SrPd2Al (space group P63/mmc) | r2SCAN | formation energy: -0.8 eV atom⁻¹
TiNb2Co6Ga3 (space group Immm) | MACE-MPA-0 (machine-learned potential) | formation energy: -0.4 eV atom⁻¹